Cs<sub>2</sub>ZrO<sub>3</sub> (Cmcm), T = 300 K / DFT (r2SCAN) / 50% quantile of the κ<sub>L</sub>-weighted phonon frequency distribution: 212 cm^-1 / 90% quantile of the κ<sub>L</sub>-weighted phonon frequency distribution: 445 cm^-1
In<sub>3</sub>AsSe<sub>3</sub> (Pmn2<sub>1</sub>) / r2SCAN+SOC (remark: The undoped crystal's own electrons and holes change the coefficient by 10 μV/K or more up to 10¹⁸ per cm³ at 600 K and up to 10¹⁹ at 900 K, and the second set's often at heavier doping and lower temperature too. Those values, of which some even have their sign reversed, hang on the gap, and on giving electrons and holes the same relaxation time. r2SCAN usually makes a gap too narrow. HSE06 gives these bands a gap of 1.01 eV) / intrinsic carrier concentration n<sub>i</sub> at T = 300 K: 1.8e+14 cm⁻³ / intrinsic carrier concentration n<sub>i</sub> at T = 600 K: 1.1e+17 cm⁻³ / intrinsic carrier concentration n<sub>i</sub> at T = 900 K: 1.2e+18 cm⁻³
Ca3Rh2Ge3O12 (Ia-3d) / DFT (r2SCAN) (remark: without LO-TO splitting) / top zone-centre optical mode: 798 cm^-1
AlSiTe (R-3m), at 300 K / r2SCAN+rVV10 / median phonon mean free path for heat conduction: 100 nm / thermal-conductivity-weighted median phonon group velocity: 2.5 km s⁻¹ / median τ of heat-carrying phonons: 53 ps
KNaGeO<sub>3</sub> (Pna2<sub>1</sub>), T = 300 K / DFT (r2SCAN) / 50% quantile of the κ<sub>L</sub>-weighted phonon frequency distribution: 52 cm^-1 / 90% quantile of the κ<sub>L</sub>-weighted phonon frequency distribution: 317 cm^-1
Ag2ZnSiTe4 (I-4) / r2SCAN+SOC (remark: The undoped crystal's own electrons and holes change the coefficient by 10 μV/K or more up to 10¹⁸ per cm³ at 900 K, and the second set's often at heavier doping and lower temperature too. Those values hang on the gap, and on giving electrons and holes the same relaxation time. r2SCAN usually makes a gap too narrow. HSE06 gives these bands a gap of 1.38 eV) / intrinsic electrical conductivity divided by the relaxation time at 600 K: 0.00027 ×10¹⁸ per Ω m s / intrinsic electrical conductivity divided by the relaxation time at 900 K: 0.012 ×10¹⁸ per Ω m s
GdOCl (P4/nmm), T = 300 K / DFT (r2SCAN) / κ<sub>L</sub>: 5.4 W m⁻¹ K⁻¹ / lattice thermal conductivity without isotope scattering: 5.5 W m⁻¹ K⁻¹ / lattice thermal conductivity κ<sub>L</sub> for 100 nm grains: 4.4 W m⁻¹ K⁻¹ / phonon thermal diffusivity D<sub>ph</sub>: 2.6 mm²/s / isochoric heat capacity per unit volume: 2.07 MJ/(m³ K) / C<sub>v</sub>-weighted anharmonic phonon linewidth as % of frequency: 2.3
PrPS<sub>4</sub> (I4<sub>1</sub>/acd), T = 600 K / DFT (r2SCAN) / grain-interior phonon thermal conductivity parallel to a at 100 nm grain size: 0.87 W m⁻¹ K⁻¹ / grain-interior phonon thermal conductivity parallel to b at 100 nm grain size: 0.87 W m⁻¹ K⁻¹ / phonon thermal conductivity in the c direction inside one 100 nm grain: 0.89 W m⁻¹ K⁻¹
AgPdInF6 (P42nm) / DFT (r2SCAN) (remark: has imaginary modes) / maximum imaginary frequency in the phonon spectrum (given as negative): -23 cm^-1 / highest phonon frequency ω<sub>max</sub>: 511 cm^-1
ScHfTaO6 (P42nm) / DFT (r2SCAN) / Raman shift of the strongest line: 628 cm^-1 / area fraction of the most intense Raman line in per cent: 32 / scattering efficiency per unit path length and solid angle of the strongest Raman peak: 170 ×10⁻⁹ per cm per sr / Raman efficiency summed over all modes: 530 ×10⁻⁹ per cm per sr / mean optical dielectric constant: 4.67
SrMgSi (Pnma) / r2SCAN+SOC (remark: The undoped crystal's own electrons and holes change the coefficient by 10 μV/K or more up to 10¹⁸ per cm³ at 300 K, up to 10¹⁹ at 600 K and up to 10²⁰ at 900 K, and the second set's often at heavier doping and lower temperature too. Those values, of which some even have their sign reversed, hang on the gap, and on giving electrons and holes the same relaxation time. r2SCAN usually makes a gap too narrow. HSE06 gives these bands a gap of 0.35 eV) / intrinsic Seebeck coefficient along the a axis at 300 K: 283 μV K⁻¹ / intrinsic Seebeck coefficient along the a axis at 600 K: 108 μV K⁻¹ / intrinsic Seebeck coefficient along the a axis at 900 K: 43 μV K⁻¹ / Seebeck coefficient S<sub>b</sub> of the undoped material at 300 K: -342 μV K⁻¹ / Seebeck coefficient S<sub>b</sub> of the undoped material at 600 K: -210 μV K⁻¹ / Seebeck coefficient S<sub>b</sub> of the undoped material at 900 K: -150 μV K⁻¹
Al<sub>7</sub>BN<sub>8</sub> (Cm), electron transport / r2SCAN+SOC / (S²σ/τ)_max at T = 900 K subject to abs(S) ≥ 100 μV/K: 15 ×10¹⁰ W/(m K² s)